Within DFT (r2SCAN), triclinic AlGaHgTe3Se in P1 is found to have a direction-averaged optical dielectric constant of 8.402 and a directionally averaged long-wavelength refractive index of 2.898.